DFT results

Within PET-MAD (a learned potential), a Σ27(552) grain boundary in Mo, second form, with S for its roomy atom and S for its tight atom is found to have a segregation energy normalised per defect of -1.64 eV and a GB excess volume of 1.05 Å.
sulfur in place of germanium at site 6, coordinated to 7 Ti and 2 Si, inside the amorphous Ti0.62(Si,Ge)0.38 layer contacting the Si0.5Ge0.5 substrate (sample 4) was studied in r2SCAN meta-GGA, where its dopant-induced volume change equals -2.17 Å³, its residual energy after dopant removal equals 0.00056 eV and its residual volume change after dopant removal (absolute value) equals 0.049 Å³.
Within r2SCAN meta-GGA, the (10-11) ruthenium grain boundary containing an interstitial boron impurity in cavity 1 is found to have a segregation energy normalised per defect of -1.22 eV, a grain boundary energy of -0.914 J/m2, a GB excess volume of 0.516 Å and an area-specific resistance (ASR) of 0.5561 fΩ m².
the O-doped Ir Σ3(111) grain boundary (interstitial site 2) was studied in LDA (SIESTA, on a learned potential's structure, single-ζ), where its area-specific resistance (ASR) equals 0.6189 fΩ m².
Within PET-MAD (a learned potential, unrelaxed), Sn substituting for Si in atomic layer 1 of the interface between amorphous Ti0.50Si0.50 and Si (site 3, coordinated by 4 Ti and 2 Si, sample 7) is found to have an energy change on segregation from the bulk of -0.158 eV.
oxygen on a monolayer of Co on Rh(111) at -3% strain was studied in r2SCAN (VASP, four layers) (remark: may be unconverged), where its work function change at 1/4 ML equals 0.33 eV.
Within PET-MAD (a learned potential), P hopping along O-Si⁴⁺-O at a Si(111)/SiO2 interface, model D (around 24: Si-O-Si 145° and 134°) is found to have a formation energy E_f relative to the atom in bulk crystalline Si of 3.92 eV and an energy difference for the hop (final minus initial) of 0.746 eV.
the S-doped W Σ3(112) GB (substitution at the open site, 4-fold cell) was studied in LDA (SIESTA, on a learned potential's structure, single-ζ, transmission mesh ang: 180), where its area-specific resistance (ASR) equals 1.177 fΩ m².